First-principles data

compound  case  theory  linear thermal expansivity α averaged over 300–2400 K in MD with a foundation potential [ppm/K]
orthorhombic BeSiN₂  temperature: 2400  PET-MAD, by classical dynamics  9.2